DFT results

| crystal | system | method | remark | ⟨d_bond⟩ in cation layer 1 from the P+ face [Å] | ⟨d_bond⟩ in cation layer 2 from the P+ face [Å] | ⟨d_bond⟩ in cation layer 3 from the P+ face [Å] | ⟨d_bond⟩ in cation layer 4 from the P+ face [Å] | ⟨d_bond⟩ in cation layer 5 from the P+ face [Å] | ⟨d_bond⟩ in cation layer 6 from the P+ face [Å] |
|---|---|---|---|---|---|---|---|---|---|
| free-standing ZrO2 slab (parent phase: polar orthorhombic Pca21, orientation: (101), cation layers: 12) | polar axis c, with 1 × (OH⁻ added on the positive face and H⁺ added on the negative face) per 37 Å² cell | r²SCAN+rVV10 | not checked against measurements | 2.085 | 2.175 | 2.160 | 2.150 | 2.149 | 2.148 |